Calculated properties

When a sulfur–barium defect pair (S_O–Ba_Hf) in m-HfO2 (ground-state configuration in each charge state) is calculated with DD-r²SCAN (remark: not checked against measurements), the V_rel (q = 0) is 19.8 Å³, the strain derivative of the formation energy in charge state 0 under tensile biaxial strain in the (001) plane is -492 meV/% and the ∂E_form/∂ε for [100] uniaxial loading with free lateral relaxation, tensile strain positive, charge 0 is -162 meV/%.

When an interstitial gold atom (Au_i) in α-Al2O3 (in the lowest-energy configuration along its migration path) is calculated with r²SCAN (remark: not checked against measurements), the relaxation volume at charge +1, Fermi level at the top of the valence band is 24.5 Å³ and the trace of the relaxation volume tensor for q = +1, EF at the CBM is 32.4 Å³.